Calculations on the reaction AlHCl* → AlCl* + H* on Al/Cu-terminated θ-CuAl2(101) with rev-vdW-DF2 (remark: this method missed its lab check) yield an activation energy (Ea) relative to the adsorbed reactant state of 0.33 eV. With RPBE//rev-vdW-DF2, we obtain for the reaction Ru(dmpd)2* → Ru(dmpd)* + dmpd* on Ru(10-11) (dmpd: 2,4-dimethylpentadienyl) (remark: the path may rise further; only an estimate, as no saddle converged; the reactant is unbound in this method, so this means little) an activation energy (Ea) relative to the adsorbed reactant state of 0.34 eV. Calculations on the reaction Rh(C2H4)2(acac)* → Rh(CH3C(O)CHC(CH2)O)(C2H4)2* + H* on Rh(211) precovered with 5.6 CH3 per nm² (1.78 nm² cell, acac: acetylacetonate) with optB88-vdW//rev-vdW-DF2 (remark: the same calculation in rev-vdW-DF2 missed its lab check on clean surfaces' barriers) yield an activation energy (Ea) relative to the adsorbed reactant state of 0.80 eV and an apparent activation energy relative to the gas-phase reactant of -0.26 eV. With r2SCAN+rVV10//rev-vdW-DF2, we obtain for cyclo[CH(O)CHCHCHCH]_ads → Cp_ads + O_ads on the (111) facet of Pt (remark: the same calculation in rev-vdW-DF2 missed its lab check) an activation energy (Ea) relative to the adsorbed reactant state of 1.06 eV. With RPBE//rev-vdW-DF2, we obtain for the reaction CH3C(CH)O* → CH3CCH* + O* on Al-terminated NiAl(100) (remark: the surface itself rearranges) an activation energy (Ea) relative to the adsorbed reactant state of 0.75 eV. With r2SCAN+rVV10//rev-vdW-DF2, we obtain for SiCl₄* → SiCl₃* + Cl* on Co/Si-terminated CoSi(100) with 3.2 Me-amd per nm² (1.56 nm² cell, Me-amd: N,N'-dimethylacetamidinate) (remark: the same calculation in rev-vdW-DF2 missed its lab check on clean surfaces' barriers; the layer has a lower arrangement that the search missed; the barrier may be too low, as DFT didn't follow the whole path; a lower path may have been missed; the slab's lower magnetic state isn't used) an activation energy (Ea) relative to the adsorbed reactant state of 0.55 eV. With optB88-vdW//rev-vdW-DF2, we obtain for the bond scission step AlI₃* → AlI₂* + I* on the Al/Rh-terminated (110) facet of RhAl decorated with Al adatoms at 15.8 nm⁻² (surface cell area 1.01 nm²) (remark: the same calculation in rev-vdW-DF2 missed its lab check on clean surfaces' barriers; the surface itself rearranges) an activation energy (Ea) relative to the adsorbed reactant state of 0.15 eV and an apparent activation energy relative to the gas-phase reactant of -2.40 eV. With rev-vdW-DF2, we obtain for CH₃C(C)C(CH)CH₃(a) → CH₃C(C)C(C)CH₃(a) + H(a) on RuAl(110)-Al/Ru (remark: this method missed its lab check) an activation energy (Ea) relative to the adsorbed reactant state of 0.17 eV. Calculations on surface SiH₃CH₃ splitting into CH₃ and SiH₃, all adsorbed, on Ni/Si-terminated NiSi(111) precovered with 1.9 C5H5 (Cp) per nm² (surface cell area 1.54 nm²) with optB88-vdW//rev-vdW-DF2 (remark: the same calculation in rev-vdW-DF2 missed its lab check on clean surfaces' barriers; an adsorbed state may be short-lived; only an estimate, as no saddle converged) yield an activation energy (Ea) relative to the adsorbed reactant state of 1.12 eV. Calculations on the surface reaction Al(CH₃)₂I* → Al(CH₃)₂* + I* over η2-CuAl(001) (Al/Cu termination, b < c < a setting) with rev-vdW-DF2 (remark: this method missed its lab check) yield an activation energy (Ea) relative to the adsorbed reactant state of 0.39 eV and an apparent activation energy relative to the gas-phase reactant of -1.35 eV. With r2SCAN+rVV10//rev-vdW-DF2, we obtain for AlI₃* dissociating to AlI₂* + I* on Al/Sc-terminated Al₃Sc(111) at 2.5 acac/nm² (2.03 nm² cell, acac: acetylacetonate) (remark: the same calculation in rev-vdW-DF2 missed its lab check on clean surfaces' barriers; the layer rearranges into a higher form than its reference, and a lower one may exist; an adsorbed state may be short-lived) an activation energy (Ea) relative to the adsorbed reactant state of 0.04 eV. With rev-vdW-DF2, we obtain for the reaction (CH3)2NNH2* → CH3N(CH2)NH2* + H* on Mo(110) precovered with 8.0 Cl per nm² (1.12 nm² cell) (remark: this method missed its lab check on clean surfaces' barriers; the layer rearranges into a higher form than its reference, and a lower one may exist; the barrier may be too high, as the path starts above the reactants' lowest state) an activation energy (Ea) relative to the adsorbed reactant state of 1.02 eV. With r2SCAN+rVV10//rev-vdW-DF2, we obtain for the reaction Ni(CH2CHCH2)(Cp)* → Ni(CH2CHCH2)* + (Cp)* on Ni-terminated δ-Ni2Si(100) (axes b < a < c) precovered with 7.6 H per nm² (surface cell area 1.05 nm²) (remark: the same calculation in rev-vdW-DF2 missed its lab check on clean surfaces' barriers; the layer rearranges into a higher form than its reference, and a lower one may exist; an adsorbate's ring lies on the surface, and has nearly left its metal) an activation energy (Ea) relative to the adsorbed reactant state of 0.13 eV. Calculations on the reaction TiCpCl3* → TiCpCl2* + Cl* on Al-terminated Al3Ti(110) precovered with 17.1 Al per nm² (surface cell area 1.4 nm²) with RPBE//rev-vdW-DF2 (remark: the path may rise further; only an estimate, as no saddle converged) yield an activation energy (Ea) relative to the adsorbed reactant state of 0.35 eV and an apparent activation energy relative to the gas-phase reactant of 0.40 eV. Calculations on the surface reaction Ta(CH₃O)₄(NH₃)* → Ta(CH₃O)₃(NH₃)* + CH₃O* on the N termination of ε-phase TaN(101̄1) with rev-vdW-DF2 (remark: this method missed its lab check; the barrier may be too low, as DFT didn't follow the whole path) yield an activation energy (Ea) relative to the adsorbed reactant state of 0.38 eV. Calculations on the reaction Ir(C2H4)2(Cp)* → Ir(C2H4)2* + (Cp)* on Ir(111) precovered with 5.6 NH per nm² (surface cell area 1.61 nm²) with r2SCAN+rVV10//rev-vdW-DF2 (remark: the same calculation in rev-vdW-DF2 missed its lab check on clean surfaces' barriers; the layer rearranges into a lower form than its reference; counts from the reactant's rearranged layer; the search may have missed a lower arrangement of the layer; a lower path, on which other bonds change too, may exist; the saddle is mainly another motion than the bond's breaking) yield an activation energy (Ea) relative to the adsorbed reactant state of 1.82 eV.